First-principles data

Crystal & Space group & Case & Theory & Calculated band gap [eV] \\
\hline
Rb$_2$LiAsF$_6$ & Fm-3m, No. 225 & uniaxial [001] strain of -3.6% & HSE06 & 5.94 \\
Eu$_{2}$H$_{6}$Mn & P-3m1, No. 164 & on the lattice of Eu2MgH6 & TM & 0.00 \\
Ag$_4$Au$_4$Al & Cm, No. 8 & -1% biaxial strain parallel to (001) & HSE06 & 0.00 \\
LiAcFeH$_6$ & P3m1, No. 156 & uniaxial [0001] strain of -1.5%, laterally clamped & B3LYP & 3.12 \\